Calculated properties

AgIr3 in Pm-3m by WC (remark: doubtful: it includes the strain energy of another functional's geometry) → energy of mixing from Ir and Ag in the Fm-3m structure 475.5 meV/atom